DFT results

HSE06 on r2SCAN geometries gives an O atom (bonded to 4 In; 2.64 Å from the defect) at an O vacancy holding one H (charge +1; as H on metal; the missing O was bonded to 3 In and 1 Zn; nearest metals In at 2.1 Å, In at 2.2 Å, Zn at 2.6 Å, In at 2.7 Å and Zn at 2.9 Å) in amorphous phase of In-Ga-Zn-O with 3:1:1 cation stoichiometry (remark: such values missed their lab check; a learned potential made the glass; the sign means little, as η is near 1) a quadrupole coupling C_Q of ¹⁷O of 3.07 MHz.
HSE06+D3(BJ) predicts that O at an interstitial site near the interface between the MoS₂ monolayer and its amorphous Al₂O₃ overlayer (0.2 Å into the monolayer MoS2 from interface 1, bonded to 1 S at charge 0, bonded to 1 Al + 1 S at charge -2) (remark: one site in one model; one charge is only metastable; includes a wider rearrangement of the stack; the defect moves or rebonds away from this site; not converged with the cell's size; this method missed its lab check; includes rebonding) has a mass-weighted displacement ΔQ between the charge states (0/-2) of 17.2 amu^½ Å.
DFT-HSE06 gives Ni on Zr's site in monoclinic ZrO2 (space group P21/c) (charge 0, spin 1, about C1 symmetry, nucleus: O with 1 Ni at 2.10 Å and 3 Zr at 2.10 to 2.22 Å, 2.1 Å from the atom with the most spin) (remark: a lower, rearranged state exists) an isotropic ¹⁷O hyperfine coupling a of -26.4 MHz, an axial ¹⁷O hyperfine coupling b (A∥ = a + 2b) of -5.98 MHz, a quadrupole coupling eQVzz/h of ¹⁷O of -1.84 MHz, a field-gradient asymmetry η of 0.24, a net spin on the atom (in its Voronoi cell) of 0.069 electrons and a net s spin on the atom (in its PAW sphere) of 0.006 electrons.
r2SCAN+rVV10 gives adsorption of O₂ on InP(100)-(2×2) with P–P dimers, each bonded to one H (non-dissociative adsorption, θ = 0.72 nm⁻²) (remark: a bond of the surface opens) a deformation energy of the surface of 2.06 eV, a deformation energy of the adsorbate of 1.87 eV, an interaction energy of the deformed adsorbate and surface of -5.37 eV, a nonlocal dispersion term of the adsorption energy of -0.12 eV, a zero-point energy change on adsorption of 0.04 eV and a highest harmonic wavenumber of the adsorbate of 770 cm-1.
r2SCAN+rVV10//rev-vdW-DF2 predicts that MoO₂Cl₂* → MoO₂Cl* + Cl* on Si-terminated Mo₃Si(110) with 8.9 Si/nm² preadsorbed (surface cell area 1.35 nm²) (remark: the same calculation in rev-vdW-DF2 missed its lab check on clean surfaces' barriers; no saddle, as the path falls straight to the products) has an energy of the proposed path's top relative to the gas-phase reactant of -2.86 eV.
r2SCAN+rVV10 gives Zn_3 cluster on TiN(111) with F at 100% of the next-layer N sites (best structure from the search, no reaction with the substrate) (remark: this method missed its lab check; an idealized termination) a binding energy per atom against isolated adatoms (positive if bound) of 0.18 eV, an energy to detach one atom as an isolated adatom of 0.43 eV, an energy per atom relative to the bulk metal of 1.39 eV and a binding energy per atom against free atoms (positive if bound) of 0.29 eV.
ωB97M-V with measured sublimation enthalpies and rev-vdW-DF2's formation energy of the solid predicts that the reaction Cu(P(CH3)3)Cp(g) + 2 [AlH(CH3)2]2(g) → CuAl(s) + Al(CH3)2Cp(g) + 2 Al(CH3)3(g) + P(CH3)3(g) + 2 H2(g) (remark: this method missed its lab check) has a reaction enthalpy at 298 K of 0.23 eV.
PBEsol on r2SCAN geometries gives tantalum at the iridium position (Ta_{Ir}) in tetragonal iridium dioxide (IrO₂) (space group P4₂/mnm) (element-rich limits at μi = μi(pure element) or where a vacancy formation energy reaches zero, other compounds neglected) (remark: not checked against measurements) a solution energy (Ir-rich, Ta from bulk Ta) of -5.70 eV and a solution energy (O-rich, Ta from bulk Ta) of -8.35 eV.
PBEsol on HSE06 geometries gives a defect pair of fluorine at the carbon position and vanadium at the silicon position in 4H-carborundum (space group P6₃mc) (4H polytype, charge +1, spin 3/2, on the hexagonal site of C and the quasi-cubic site of Si, about C1 symmetry, nucleus: Si with 3 C at 1.85 to 1.87 Å, 3.16 Å from the atom with the most spin) (remark: this charge is never the stable one; a state with opposed spins is lower; the ground state is unsure) a net spin on the atom (in its Voronoi cell) of 0.364 electrons.
HSE06-D3(BJ) on r2SCAN+rVV10 geometries gives a 4-layer GaS stack in AbbA BccB CbbC AccA stacking order (stacking order: bottom → top, anions: uppercase) (remark: not checked against measurements) an electrostatic potential step (vacuum above minus below) of 0.0 mV and an out-of-plane 2D polarization (positive upward) of 0.000 pC/m.
DD-r2SCAN predicts that germanium at the zinc position (Ge_{Zn}) in sphalerite zinc telluride (most stable geometry for each charge state) (remark: not checked against measurements) has an isotropic principal value of the elastic dipole (positive if it expands the crystal) (charge 0) of 5.5 eV.
DFT-r2SCAN gives the Sb primary knock-on atom (PKA) in cubic gallium(III) antimonide (GaSb) (space group F4̄3m) (primary knock-on atom with 4 bonds to Ga, initial kinetic energy 17.2 eV, directed along [-0.08 -1 -0.75], 33° from head-on with a bonded neighbor, aimed 0.7 Å wide of the Sb atom 4.3 Å ahead, one 144-atom simulation at 0 K) (remark: not checked against measurements) an energy stored in the relaxed damage of 3.78 eV.
r2SCAN+rVV10 gives the etch step CH3F(g) → CH3 (on 1 As) + F (on 1 Ga) (CH3F breaking its C-F bond) on clean (110) facet of GaAs (1.35 nm² surface cell) (remark: charges from the smooth valence density) a Bader charge of the reacting Ga atom at the transition state of 0.91 e, a Bader charge of the reacting As atom at the transition state of -0.62 e, a Bader charge of the reacting C atom at the transition state of 0.06 e and a Bader charge of the reacting F atom at the transition state of -0.65 e.
DFT-PBEsol predicts that the band of the bend of OH bonded to Si (the 3rd highest in wavenumber of 3 such; one mode per cell) at the reacting site before the step O-H* + O-Si(nPr)Cl2* → (O)2Si(nPr)Cl* + HCl (earlier: Si(nPr)Cl3 binds at O-H and loses Cl as HCl) on amorphous SiO₂ slab bearing 4.1 OH per square nanometer of surface (cell area 1.5 nm²) (remark: not checked against measurements; one small patch, and a learned potential made the glass; rough, from few k-points) has an infrared intensity (per cell, summed over both in-plane directions) of 230 km/mol.
LAK ΔSCF on r2SCAN geometries predicts that a Zn atom (neighbours O at 1.97, 2.05, 2.17 and 2.49 Å; H at 1.63 Å; nearest metal Ga at 2.90 Å; 1.63 Å from the defect) at an O vacancy with one H 2.5 Å away (charge -1; as H on metal; the missing O was bonded to 1 Ga and 2 Zn; the metals nearest to the vacant site are Ga at 1.6 Å, Zn at 1.7 Å, Zn at 2.2 Å, Ga at 2.9 Å and Ga at 3.3 Å) in amorphous Ga-Zn mixed oxide with a molar Ga-to-Zn ratio of 1:1 (remark: not checked against measurements; a learned potential made the glass; metals trap two of the electrons; without the cell's charged background, about 0.2 eV higher per unit of positive charge) has a core-level Zn 2p binding-energy shift (relative to its element's mean in the defect-free film) of -0.18 eV.
LAK on r2SCAN geometries predicts that an O atom (bonded to 1 In and 2 Ga; 2.84 Å from the defect) at interstitial H (charge -1; as H on metal; nearest metals Ga at 1.6 Å, In at 2.0 Å, In at 3.3 Å, Ga at 3.4 Å and Ga at 3.5 Å) in amorphous In-Ga oxide (In:Ga = 1:5) (remark: such values missed their lab check; a learned potential made the glass; usually not the lowest form at this charge) has a quadrupole coupling C_Q of ¹⁷O of 4.81 MHz.